Compound & Space group & Case & Functional & Remark & Energy relative to the C2 order with 50% unlike pairs [meV/atom] \\
\hline
monoclinic ordered HgGeP₀.₅As₁.₅ & C2, No. 5 & C2 atomic arrangement with 42% mixed pairs & DFT-LDA & doubtful: it includes the strain energy of another functional's geometry & 3.987 \\